Relaxed structures from a DFT study of randomly placed Al vacancies in Al2La (Fd-3m); 5.9 per 100 lattice sites, or 9% of the Al sites

They can include metastable forms, forms that only their symmetry keeps from distorting, and reference structures, such as a clean host or a free molecule. Many lattices were held, and may come from another functional. Learned potentials proposed many of the starting structures, and made any amorphous part.

A periodic cell (124 Al and 68 La atoms), relaxed in PBEsol with the lattice free:
192
Lattice="3.9954 -12.0381 8.0297 -12.037 -8.0362 -4.0057 8.0304 -8.0202 -16.0717" pbc="T T T"
Al -2.974 -15.046 -19.065
Al -0.974 -15.055 -17.089
Al 3.003 -11.021 -17.084
La -4 -16.041 -16.083
La -0.001 -12.077 -16.091
Al -3.003 -19.051 -15.062
Al -1.012 -17.001 -15.066
Al 0.965 -15.026 -15.073
Al 2.993 -13.021 -15.077
Al 5.013 -11.018 -15.076
Al 7.038 -9.037 -15.082
Al -5.058 -12.984 -15.038
La 1.995 -18.055 -14.069
La 6.022 -14.042 -14.075
La 2.009 -10.009 -14.063
La -2.005 -22.056 -14.046
La -2.061 -13.962 -14.039
Al -1.005 -19.059 -13.06
Al 5.019 -17.063 -13.073
Al -3.006 -17.029 -13.07
Al -5.056 -15.057 -13.059
Al 3.006 -15.032 -13.079
Al 0.99 -13.028 -13.072
Al -1.033 -11.008 -13.074
Al 7.027 -11.004 -13.056
Al 1.011 -21.085 -13.037
Al -7.039 -13.026 -13.044
Al 9.045 -13.039 -13.05
Al 5.02 -9.016 -13.031
La 4.028 -20.09 -12.05
La 8.04 -16.068 -12.063
La 0.002 -16.038 -12.083
La 4.006 -12.007 -12.074
La 0.045 -24.088 -12.024
La -4.043 -12.081 -12.029
Al 1.016 -19.059 -11.066
Al 3.016 -17.065 -11.067
Al -3.015 -15.051 -11.052
Al 5.013 -15.027 -11.067
Al -0.999 -13.035 -11.065
Al 7.027 -13.033 -11.06
Al 0.994 -11.016 -11.051
Al 3.026 -9.008 -11.054
Al 3.011 -25.088 -11.044
Al 4.974 -23.072 -11.033
Al -1.013 -21.06 -11.04
Al -5.028 -17.049 -11.037
Al -7.048 -11.032 -11.033
Al 4.991 -7.034 -11.05
La -1.97 -18.018 -10.07
La -2.044 -10.045 -10.103
La 1.959 -22.019 -9.983
La 6.026 -17.986 -10.034
La -6.05 -14.053 -10.024
La 2.009 -14.044 -10.04
La 6.046 -10.043 -10.026
Al 5.011 -21.031 -9.057
Al 3.005 -11.009 -9.051
Al 0.96 -9.03 -9.056
Al -1.042 -7.069 -9.054
Al -1.04 -23.076 -8.991
Al -2.989 -21.024 -9.033
Al 3.045 -19.055 -9.044
Al 11.03 -19.058 -9.023
Al -4.976 -19.045 -9.03
Al 1.003 -17.061 -9.04
Al 9.041 -17.043 -9.03
Al -0.998 -15.043 -9.04
Al 7.021 -15.039 -9.027
Al -3.016 -13.052 -9.034
Al 5.005 -13.03 -9.04
Al -5.041 -11.043 -9.033
La 0.005 -20.092 -8.028
La 8.002 -20.048 -8.049
La -4.031 -16.071 -8.012
La 3.976 -16.033 -8.049
La -8.011 -11.983 -7.97
La -0.007 -12.022 -8.03
La 8.006 -12.029 -8.022
La -4.017 -8.097 -8.037
La 3.976 -7.984 -8.045
Al -3.001 -19.056 -7.067
Al 5.003 -19.028 -7.067
Al -1.019 -9.03 -7.069
Al 0.914 -23.064 -6.981
Al -1.003 -17.064 -7.023
Al 6.985 -17.046 -7.022
Al -7.038 -15.056 -7.008
Al 1.005 -15.053 -7.019
Al 9.042 -15.041 -7.038
Al -5.033 -13.058 -7.013
Al 3.018 -13.027 -7.014
Al -3.015 -11.037 -7.028
Al 4.998 -11.004 -7.027
Al 2.996 -4.992 -6.988
La -5.991 -18.079 -6.074
La 6.065 -13.994 -6.053
La -2.027 -6.026 -6.053
La -2.101 -22.007 -6.004
La 2.042 -18.068 -6.041
La 10.002 -18.04 -6
La -1.974 -14.015 -6.042
La -6.046 -10.007 -5.994
La 1.985 -10.031 -6.022
Al -5.015 -7.017 -5.052
Al 0.95 -21.101 -5.029
Al -1.015 -19.059 -5.019
Al -3.004 -17.027 -5.024
Al 5.015 -17.016 -5.048
Al -4.995 -15.081 -5.013
Al 3.054 -15.054 -5.033
Al -7.028 -13.078 -4.992
Al 1.026 -13.028 -5.024
Al -9.08 -11.073 -4.989
Al -0.997 -11.031 -5.01
Al -11.039 -9.085 -4.998
Al -3.033 -9.048 -5.011
Al 5.002 -9.023 -5.013
Al 3.015 -6.963 -5.007
Al 1.033 -4.992 -5.011
La -3.981 -12.111 -4.053
La -7.997 -8.103 -4.072
La 3.97 -20.051 -3.991
La -7.99 -16.123 -3.953
La 0.004 -16.064 -4.006
La 7.976 -16.045 -4.02
La 4.023 -12.053 -3.988
La 0.012 -8.019 -4.021
La -4.039 -20.047 -3.936
Al -1.045 -21.062 -3.025
Al 0.98 -19.064 -2.984
Al -3.001 -15.059 -3.035
Al 5.003 -15.052 -3.01
Al -9.027 -13.08 -3.008
Al -0.993 -13.056 -2.999
Al -6.982 -11.077 -3.004
Al 1.02 -11.052 -2.997
Al -5.02 -9.083 -3.012
Al 3.022 -9.038 -2.996
Al -3.02 -7.025 -3.022
Al -1.014 -5.005 -3.012
Al 0.992 -3.026 -2.975
La -2.016 -18.027 -2.043
La 5.995 -18.039 -2.034
La -6.005 -14.082 -1.989
La 2.002 -14.099 -2.042
La -10.011 -10 -2.003
La -2.013 -10.044 -1.999
La -6.06 -5.999 -2.012
La 2.002 -6.033 -2.018
Al -3.029 -21.026 -1.012
Al -5.045 -19.038 -0.985
Al 0.966 -17.113 -0.992
Al -9.023 -15.069 -0.968
Al -1.002 -15.062 -0.99
Al 6.968 -15.037 -1.004
Al -2.998 -13.06 -0.992
Al 4.966 -13.102 -0.993
Al -5.01 -11.076 -1.041
Al 3.026 -11.094 -0.994
Al 1.021 -9.042 -1.004
Al -1.013 -7.044 -1.012
Al -3.028 -5.015 -1.019
Al -6.998 -17.106 -0.943
La 4.022 -16.164 0.018
La -3.985 -16.079 0.047
La -8.02 -12.057 0
La 0.042 -12.063 0.011
La -4.036 -8.037 -0.028
La -0.033 -4.055 0.041
Al -2.998 -19.065 0.972
Al -1.011 -17.112 0.985
Al -7.031 -15.061 1.038
Al 1.035 -15.074 0.983
Al -5.01 -13.071 1.014
Al 3.006 -13.12 0.96
Al -3 -11.06 1.004
Al -1.009 -9.041 1.004
Al 1.025 -7.053 1.001
La -6.025 -18.062 2.043
La -2.021 -14.067 2.03
La 5.968 -14.049 1.97
La 2.006 -10.057 2.027
Al 2.987 -15.064 2.977
Al -1.002 -11.051 3.047
Al -5.018 -15.068 3.064
La -0.016 -16.083 3.994
La 3.993 -12.065 4.057
Al -1.021 -13.011 5.035
Al 0.98 -11.045 5.026
Al 3.021 -9.039 5.047
La 1.981 -14.029 5.998

A periodic cell (124 Al and 68 La atoms), relaxed in PBEsol with the lattice free:
192
Lattice="8.0296 -12.0454 4.0324 -16.0425 -4.01 4.0141 -0.0041 -8.0112 -16.0643" pbc="T T T"
Al -0.976 -9.059 -15.047
La -5.963 -10.071 -14.02
Al 3.003 -15.054 -13.073
Al 0.993 -13.06 -13.057
Al -9.022 -11.024 -13.056
Al -0.993 -11.012 -13.072
Al -2.964 -9.019 -13.05
La -0.02 -16.059 -12.064
La -3.999 -12.032 -12.054
La -12.049 -12.019 -12.039
La 0.022 -7.993 -12.04
Al -5.026 -17.045 -11.057
Al -3.013 -15.045 -11.057
Al -1.001 -13.049 -11.056
Al -3.011 -7.009 -11.06
Al 1.018 -19.124 -11.004
Al 3.015 -17.055 -11.021
Al -11.008 -15.085 -11.023
Al 5 -15.059 -11.031
Al -9.026 -13.028 -11.032
Al -7.024 -11.028 -11.038
Al 0.995 -11.033 -11.047
Al -5.018 -9.016 -11.041
La 1.97 -14.078 -10.066
La -10.049 -10.021 -10.052
La -9.987 -18.112 -9.999
La -2.005 -18.075 -10.037
La 6.03 -18.098 -10.037
La -14.012 -14.111 -10.019
La -6.015 -14.039 -10.029
La -2.014 -10.032 -10.049
Al -3.053 -21.086 -9.031
Al -5.01 -19.109 -9.038
Al 3.012 -19.073 -9.028
Al -7.004 -17.06 -9.032
Al 1.007 -17.051 -9.025
Al -9.022 -15.048 -9.024
Al -1.003 -15.048 -9.033
Al -11.01 -13.028 -9.021
Al -3.012 -13.045 -9.038
Al 3.001 -11.057 -9.032
Al -13.043 -11.039 -9.044
Al -5.011 -11.03 -9.035
Al -7.021 -9.018 -9.03
Al 1.002 -9.017 -9.027
Al -1.001 -6.999 -9.027
La -8.011 -20.061 -8.035
La -0.003 -20.05 -8.019
La -3.989 -16.051 -8.024
La -12.025 -16.036 -8.022
La 4.029 -16.026 -8.025
La -8.017 -12.03 -8.023
La 0.014 -12.016 -8.022
La -4.001 -8.003 -8.032
Al -5.021 -21.088 -7.052
Al 2.996 -13.028 -7.062
Al -7.007 -23.132 -7.011
Al -9.002 -17.059 -7.011
Al -1.007 -17.044 -6.987
Al 7.024 -17.048 -7.028
Al -7.01 -15.049 -7.014
Al 1.003 -15.037 -7.018
Al -13.039 -13.032 -7.023
Al -5.007 -13.038 -7.014
Al -11.024 -11.031 -7.017
Al -3.003 -11.019 -7.011
Al -9.022 -9.017 -7.031
Al -0.995 -9.005 -7.018
Al -7.013 -6.993 -7.043
Al 0.999 -6.979 -7.016
La -6.001 -18.076 -6.027
La 1.978 -18.059 -6.026
La -10.045 -14.052 -6.017
La -2.012 -14.034 -6.018
La 6.013 -14.036 -6.029
La -14.036 -10.021 -6.004
La -6.002 -10.024 -6.017
La 2.018 -10.024 -5.993
La -1.977 -5.986 -5.999
Al -7.003 -21.07 -5.019
Al -9.006 -19.059 -5.031
Al -0.995 -19.009 -4.998
Al -11.066 -17.053 -5.03
Al -2.964 -17.027 -4.995
Al 5.012 -17.035 -5.011
Al -5.017 -15.037 -5.001
Al 3.012 -15.025 -5.015
Al -7.021 -13.021 -5.009
Al 1.007 -13.016 -5.008
Al -9.02 -11.015 -5.01
Al -0.989 -11.001 -5.004
Al -11.044 -9.018 -5.023
Al -2.995 -8.982 -5.003
Al -5 -6.984 -5.007
Al 1.005 -5.019 -5
La -3.978 -3.92 -4.091
La -3.988 -20.046 -3.997
La -8.014 -16.021 -4.007
La 0.046 -15.999 -3.965
La -12.03 -12.017 -4.003
La -4.01 -11.995 -3.992
La 4.005 -11.981 -4.044
La -8.063 -7.963 -4.046
La 0.003 -7.973 -4.007
Al -7.003 -19.048 -3.012
Al -5.018 -17.029 -3.007
Al 3.024 -17.048 -3.012
Al -2.991 -15.03 -3
Al 5.033 -14.977 -3.029
Al -9.013 -13.026 -2.967
Al -0.991 -13.02 -2.987
Al -7.048 -10.972 -3.022
Al 1.007 -11.005 -2.984
Al -13.074 -9.019 -3.005
Al -5.057 -9.006 -3.031
Al 3.051 -9.026 -2.998
Al -11.051 -7.016 -3.002
Al -2.979 -6.953 -3.02
Al -9.033 -4.995 -3.012
Al -1.019 -5.005 -2.983
La -2.006 -18.046 -2.008
La -6.007 -14.024 -2.003
La 2.021 -14.021 -1.969
La -10.042 -10.054 -1.988
La -1.991 -10.009 -1.976
La -5.997 -6.031 -2.014
La 2.041 -6.042 -1.95
La -2.017 -2.004 -1.946
Al -7.038 -9.007 -1.051
Al -5.021 -19.062 -0.987
Al -7.018 -17.027 -0.992
Al 1.036 -17.032 -0.974
Al -9.002 -14.991 -0.973
Al -0.996 -15.022 -0.972
Al -3.003 -13.022 -0.954
Al 2.993 -11.014 -0.952
Al 0.997 -9.028 -0.961
Al -9.039 -7.033 -1.008
Al -11.047 -5.013 -0.997
Al -4.974 -3.048 -0.981
Al -10.958 -13.042 -0.943
La 3.943 -7.981 -0.051
La -4.05 -7.944 -0.074
La -8.052 -20.014 -0.037
La -4.007 -16.041 0.021
La -7.968 -11.98 0.035
La -0.044 -11.988 0.018
La -12.084 -8.022 0.001
La -8.014 -4.018 0.006
La 0.048 -4.009 -0.042
Al -9.047 -17.073 0.994
Al -7.001 -15.037 1
Al 1.044 -15.046 1.035
Al -4.96 -13.053 1.029
Al 3.016 -13.01 1.008
Al -10.993 -11.091 1.008
Al -3.027 -11.009 0.995
Al 4.973 -11.026 1.021
Al -9.038 -9.026 1.017
Al -1.025 -8.987 0.991
Al -15.064 -7.011 1.016
Al -7.035 -7.022 1.011
Al 0.979 -7.049 1.006
Al -13.091 -5.019 1.001
Al -5.002 -5.016 0.969
Al 3.034 -5.015 0.998
La -5.985 -10.04 1.998
La -2.031 -6.054 2.013
La -10.053 -6.046 2.024
La -6.017 -18.082 2.057
La -9.986 -14.121 2.08
La -1.937 -14.069 2.067
La 2.004 -10.07 2.101
Al -5.014 -15.053 3.034
Al -7.001 -13.057 3.034
Al -9.034 -11.06 3.017
Al 4.99 -9.051 2.97
Al -11.023 -9.037 3.045
Al -2.998 -9.034 2.974
Al -5.021 -7.045 3.005
Al -15.061 -5.038 3.014
Al -7.03 -5.037 3.006
Al 1.052 -13.081 3.075
La -8.089 -16.055 3.932
La -4 -12.036 4.025
La 4.021 -12.045 3.993
La -8.039 -8.041 4.026
Al -3.022 -15.053 5.046
Al -9.066 -13.057 5.015
Al -6.993 -11.062 5.013
Al -0.942 -13.067 5.061
La -6.064 -14.135 6.005

A periodic cell (124 Al and 68 La atoms), relaxed in PBEsol with the lattice free:
192
Lattice="-0.0045 16.0638 -0.0043 4.0228 -4.0128 -16.0513 -16.0663 -4.0105 -4.0073" pbc="T T T"
Al -11.1 -7.013 -19.052
Al -9.057 -5.005 -19.056
Al -11.034 1.027 -19.089
Al -9.01 3.01 -19.086
La -10.048 -1.999 -18.057
La -5.972 2.01 -18.061
La -10.04 6.032 -18.071
La -6.105 -6.033 -18.048
Al -3.059 -5.037 -17.053
Al -7.033 -0.977 -17.071
Al -9.018 1.016 -17.073
Al -0.996 1.021 -17.068
Al -11.016 3.038 -17.074
Al -7.038 7.034 -17.107
Al -9.05 9.044 -17.055
Al -1.012 9.043 -17.071
Al -11.055 -5.009 -17.045
Al -5.025 -3.03 -17.03
Al -3.016 3.048 -17.043
La -12.086 0.061 -16.1
La -8.039 4.026 -16.063
La -0.026 4.026 -16.059
La -12.036 8.038 -16.058
La -4.015 8.027 -16.083
La -8.023 -3.982 -16.024
La -0.005 -4.01 -16.012
La -4.029 0.034 -16.032
La 3.981 -0.041 -16.049
Al -5.027 -5.032 -15.074
Al -11.047 -2.938 -15.06
Al -13.046 3.035 -15.054
Al 3.013 3.022 -15.076
Al -11.015 5.034 -15.068
Al -3.016 5.001 -15.094
Al -9.022 7.039 -15.057
Al -1.002 7.034 -15.06
Al -13.05 -5.009 -15.039
Al -9.064 -0.98 -15.043
Al -1.023 -0.984 -15.009
Al -7.021 1.007 -15.016
Al 0.981 1.024 -15.049
Al -7.028 9.034 -15.043
Al 0.996 9.043 -15.041
Al 2.99 11.1 -15.036
La -10.006 2.017 -14.061
La -2.026 10.044 -14.058
La -6.023 -2.003 -14.049
La 1.938 -1.96 -14.009
La -2.014 1.998 -14.047
La -5.986 6.026 -14.049
La 2.025 6.033 -14.048
La -10.028 10.062 -14.013
Al -11.066 -0.975 -13.08
Al -1.005 5.027 -13.058
Al 3.012 9.049 -13.051
Al -7.012 -5.03 -12.987
Al -1.011 -2.964 -13.023
Al -2.994 -0.988 -13.03
Al -13.05 1.011 -13.036
Al -5.076 0.984 -13.003
Al 3.016 1.037 -13.034
Al -7.02 2.965 -13.027
Al 0.992 3.031 -13.044
Al -9.009 5.033 -13.048
Al -11.039 7.036 -13.048
Al -2.992 7.043 -13.05
Al -5.03 9.032 -13.04
Al -13.039 9.055 -13.03
Al 1.001 11.065 -13.036
La -12.045 -3.993 -12.109
La -11.999 3.979 -12.06
La -4.019 -4.006 -12.036
La -8.069 -0.058 -12.014
La 0.029 0.051 -12.006
La -4.009 4.005 -12.045
La -8.031 8.05 -12.044
La 0.009 8.049 -12.033
Al -5.007 7.009 -11.057
Al -2.998 9.051 -11.053
Al -7.015 -3.061 -11.013
Al 0.998 -2.996 -11.017
Al -13.063 -1.012 -11.015
Al -5.033 -0.996 -11.017
Al -11.046 1.008 -11.03
Al -3.008 0.999 -11.021
Al -9.015 3.009 -11.03
Al -1.009 3.031 -11.014
Al -7.01 5.025 -11.039
Al 1.006 5.03 -11.025
Al -13.019 6.993 -11.048
Al -11.044 9.087 -11.045
Al -9.027 11.035 -11.014
Al -0.999 11.062 -11.024
La -1.953 6.049 -10.057
La -10.042 -2.035 -10.026
La -2.01 -2.012 -10.035
La -6.021 2.021 -10.03
La 2.009 2.022 -10.002
La -14.027 2.07 -9.988
La -9.974 6.085 -10.043
La -14.057 10.058 -9.997
La 2.018 10.053 -10.03
La -5.975 9.996 -9.949
Al -13.035 -3.024 -9.067
Al -12.991 5.025 -9.076
Al -11.058 11.041 -9.063
Al -5.015 -3.017 -9.022
Al -7.03 -1.019 -9.006
Al 1.008 -0.994 -8.995
Al -9.048 0.993 -9.025
Al -1.018 1.007 -9.002
Al -11.021 3.066 -9.047
Al -2.997 3.057 -9.024
Al -4.959 5.02 -9.034
Al -6.991 6.999 -8.98
Al 1.033 7.037 -9.017
Al -0.982 9.046 -9.016
Al -3.004 11.055 -9.021
La -11.988 7.974 -8.078
La -4.017 8.029 -8.09
La -12.083 -0.016 -8.026
La -4.038 0.018 -7.977
La -8.031 4.003 -8.008
La -0.001 4.02 -8.027
La -8.036 12.034 -8.05
La 0.016 12.045 -8.007
Al -11.007 5.025 -7.066
Al -2.973 5.052 -7.054
Al -11.062 -3.005 -7.048
Al -9.064 -1.008 -7.018
Al -1.02 -0.988 -7.005
Al -15.109 0.98 -7.014
Al -7.051 0.986 -6.969
Al 1.027 1.01 -6.984
Al -8.97 7.006 -7.01
Al -1.011 7.025 -7.025
Al -15.048 9.029 -7.036
Al -6.983 8.974 -6.997
Al 1.065 9.036 -7.028
Al -13.041 10.995 -7.039
Al -5.008 11.002 -7.009
Al -3.014 13.069 -7.018
La -14.064 6.07 -6.068
La -14.082 -1.993 -6.002
La -6.053 -1.995 -6.011
La -10.035 2.003 -6.037
La -2.001 1.997 -5.964
La -5.934 5.968 -5.97
La -10.048 10.019 -6.002
La -2.006 10.04 -6.003
Al -2.991 7.044 -5.057
Al -13.025 9.015 -5.078
Al -4.997 9.004 -5.058
Al -9.073 -3.026 -4.986
Al -11.07 -1.009 -5.02
Al -3.023 -1.002 -4.987
Al -13.108 0.992 -5.02
Al -5.059 1.003 -5.004
Al -15.066 2.98 -5.028
Al -7.042 2.96 -4.985
Al -9.033 5.025 -5.001
Al -11.034 7.015 -5.025
Al -1.025 13.08 -4.961
La -16.049 8.046 -4.054
La -12.105 12.067 -4.084
La -8.081 -0.04 -3.961
La 0.004 -0.011 -4.009
La -12.074 4.005 -4.026
La -4.021 3.997 -4.035
La -8.011 8.036 -4.047
La 0.007 8.016 -4.017
La -4.008 12.032 -4.027
Al -5.036 -1.003 -2.997
Al -11.063 1.002 -2.996
Al -3.037 1.007 -2.981
Al -9.058 3.02 -3.005
Al -0.997 3.039 -3.004
Al -7.025 5.012 -3.002
Al -5.008 7.033 -3.006
Al -3.01 9.036 -3.021
Al -11.057 9.065 -3.037
Al -9.104 11.08 -3.028
Al -1.002 11.083 -3.02
Al -7.088 13.053 -3.008
La -6.05 2.008 -2.006
La -1.986 6.041 -2.009
La -6.043 10.054 -2.038
La -2.05 14.111 -1.958
Al -1.038 1.019 -0.96
Al -3.03 3.025 -1.009
Al -1.005 9.05 -1.021
Al -3.016 11.058 -1.023
